Calculated properties

SCAN gives Ba substituting for Sr in SrB6 in Pm-3m (1 in 8) a theoretical E_LUMO − E_HOMO of 0.000 eV.

DFT (LDA) gives Sn substituting for Sb (site 3 of 4) in In6PAsSb4 in P1 (1 in 8) a theoretical E_LUMO − E_HOMO of 0.000 eV.

DFT (LDA) gives a neutral vacancy on the As sublattice (VAs) in AsCs4I in R-3m (calculated in a cell of 24 atoms) a theoretical E_LUMO − E_HOMO of 0.000 eV.

HISS predicts that a neutral vacancy on the P sublattice (VP) (site 2 of 4) in Al4CdP4Se in R3m (calculated in a cell of 40 atoms) has a theoretical E_LUMO − E_HOMO of 0.000 eV.

DFT-r2SCAN gives Fe at the In position (FeIn) (site 1 of 7) in As3In7P2Sb2 in Cm (substitution level 1/21) (remark: doubtful: the moment doesn't fit the electron count, so bands are partly filled on this k-mesh) a theoretical E_LUMO − E_HOMO of 0.000 eV.

WC gives a neutral Ge-on-N antisite (GeN) (next to 3 Ge and 1 Si) in Ge4N8SiSn in F-43m (calculated in a cell of 28 atoms) a theoretical E_LUMO − E_HOMO of 0.000 eV.

v2-sregTM gives Hg3ZnS2Se2 in Cmm2 a theoretical E_LUMO − E_HOMO of 0.044 eV.

CAM-B3LYP predicts that a neutral vacancy on the Cu sublattice (VCu) in Cu2S5Sr2U in C2/m (calculated in a cell of 30 atoms) has a theoretical E_LUMO − E_HOMO of 2.886 eV, a net spin magnetic moment per cell of 5 μB and a maximum local spin moment of 1.827 μB.